Computed values

r2SCAN + spin-orbit coupling run on beta-AuSe (C2/m) (remark: The undoped crystal's own electrons and holes change the coefficient by 10 μV/K or more up to 10²⁰ per cm³ at 300 K, up to 10²⁰ at 600 K and up to 10²⁰ at 900 K, and the second set's often at heavier doping and lower temperature too. Those values, of which some even have their sign reversed, hang on the overlap, and on giving electrons and holes the same relaxation time. r2SCAN can close a real gap. HSE06 gives these bands a gap of 0.15 eV) finished: undoped σ/τ along the least conducting axis at 300 K = 1.9 ×10¹⁸ per Ω m s, undoped σ/τ along the least conducting axis at 600 K = 3.6 ×10¹⁸ per Ω m s, undoped σ/τ along the least conducting axis at 900 K = 5.6 ×10¹⁸ per Ω m s
r2SCAN and r2SCAN+rVV10 run on SnGeTe2 (R3m) finished: high-frequency dielectric constant = 19.2, ionic contribution to the dielectric constant = 8.23, refractive index = 4.39, optical anisotropy Δn = 0.140, electronic zero-frequency reflectivity R(0) = 0.395, electronic polarizability = 25.6 Å³ per formula unit
r2SCAN + spin-orbit coupling run on Cs2PdC2 (P-3m1) finished: intrinsic a-axis thermopower at 900 K = -1110 μV/K, intrinsic S_cc(900 K) = 130 μV/K
HSE06 + spin-orbit coupling run on Pd3Sr2O8 (R-3m, No. 166), conduction electrons finished: maximum power factor divided by relaxation time at 300 K = 22 ×10¹⁰ W/(m K² s), maximum power factor divided by relaxation time at 600 K = 30 ×10¹⁰ W/(m K² s), maximum power factor divided by relaxation time at 900 K = 32 ×10¹⁰ W/(m K² s)
r2SCAN meta-GGA run on BeZnSi2As4 (I-4) (remark: signs depend on the cell's orientation) finished: ionic Pockels tensor component r63^ion = -0.39 pm/V, ionic Pockels tensor component r41^ion = -0.40 pm/V, ionic Pockels tensor component r51^ion = -0.02 pm/V, ionic Pockels tensor component r13^ion = -0.06 pm/V
r2SCAN+rVV10 run on GeBr2F10 (P21/c, No. 14) finished: average phonon frequency of the Ge atoms = 300 cm-1, average phonon frequency of the Br atoms = 201 cm-1, average phonon frequency of the F atoms = 310 cm-1
r2SCAN+rVV10 run on Al2MgSe4 (R-3m, No. 166) finished: root-mean-square displacement of magnesium along the c axis at 298 K = 0.129 Å, rms thermal displacement of Mg atoms normal to the c axis at 298 K = 0.114 Å, root-mean-square displacement of aluminum along the c axis at 298 K = 0.106 Å, rms thermal displacement of Al atoms normal to the c axis at 298 K = 0.099 Å, root-mean-square displacement of selenium along the c axis at 298 K = 0.104 Å, rms thermal displacement of Se atoms normal to the c axis at 298 K = 0.101 Å
r2SCAN + spin-orbit coupling run on SnAg2BaSe2S2 (C2, No. 5), hole transport (remark: The undoped crystal's own electrons and holes change the coefficient by 10 μV/K or more up to 10¹⁸ per cm³ at 900 K, and the second set's often at heavier doping and lower temperature too. Those values hang on the gap, and on giving electrons and holes the same relaxation time. r2SCAN usually makes a gap too narrow. HSE06 gives these bands a gap of 1.14 eV) finished: thermopower at 900 K for a doping level of 1e+18 cm⁻³ = 256 μV/K, thermopower at 900 K for a doping level of 1e+19 cm⁻³ = 338 μV/K, thermopower at 900 K for a doping level of 1e+20 cm⁻³ = 162 μV/K
HSE06 hybrid DFT run on NbCrBa2S6 (C2/m, No. 12) finished: high-frequency dielectric constant = 8.93, refractive index = 2.99, optical anisotropy Δn = 0.255, electronic zero-frequency reflectivity R(0) = 0.248, electronic polarizability = 40.0 Å³ per formula unit
r2SCAN+rVV10 run on CuAu-ordered InGaSb2 (P-4m2) finished: root-mean-square displacement of In along one axis at 0 K = 0.043 Å, root-mean-square displacement of Ga along one axis at 0 K = 0.047 Å, root-mean-square displacement of Sb along one axis at 0 K = 0.040 Å
DFT (PBEsol) run on double perovskite OsNiBa2O6 finished: electron-phonon coupling strength in the minority spin channel = 0.16, minority-spin transport electron-phonon coupling constant = 0.20
r2SCAN+rVV10 run on K6MnS4 (P63mc), at 300 K finished: median mean free path of heat-carrying phonons = 27 nm, thermal-conductivity-weighted median phonon group velocity = 2.2 km/s, thermal-conductivity-weighted median phonon lifetime = 11 ps